Within DFT-PBE, ScSbGa2YN5 (Imm2, no. 44) (remark: doubtful: it includes the strain energy of another functional's geometry) is found to have an energy of mixing from Sc2Ga2YN5 and Sb2Ga2YN5 in the I-4m2 structure of 4.399 meV/atom.